* amorphous SiO2 with 4.1 OH/nm², reaction Mo(CO)6 → Mo(CO)5* + CO at a full inhibitor layer of CF3COOH (bound by CF3COOH + OH* → C2O2F3* + H2O; 3.4 per nm²), surface cell area 1.45 nm²: ωB97M-V//r2SCAN+rVV10 (remark: not checked against measurements; an unconfirmed saddle; one patch of a glass that a learned potential made; the slab has a lower form) transition-state energy (relative to the separated reactants) 0.89 eV, activation barrier (from the adsorbed state) 1.51 eV, shift of the transition-state energy by the inhibitor (inhibited less uninhibited surface, each at its best site) 0.67 eV
* amorphous Si3N4 with 4.3 NH2 and 4.3 NH per nm², reaction N-H* + Ru(EtCp)2 → N-Ru(EtCp)* + EtCpH (Ru(EtCp)2 = bis(ethylcyclopentadienyl)ruthenium) at a full inhibitor layer of acetylacetone (enol) (bound by Hacac + NH2* → C5H7O2* + NH3; 3.4 per nm²), 1.16 nm² cell: optB88-vdW//r2SCAN+rVV10 (remark: not checked against measurements; from a constrained structure, not a true saddle; its edge-sharing tetrahedra may be unusually reactive; one patch of a glass that a learned potential made; the slab has a lower form) transition-state energy (relative to the separated reactants) 5.43 eV, activation barrier (from the adsorbed state) 6.39 eV, shift of the transition-state energy by the inhibitor (inhibited less uninhibited surface, each at its best site) 4.14 eV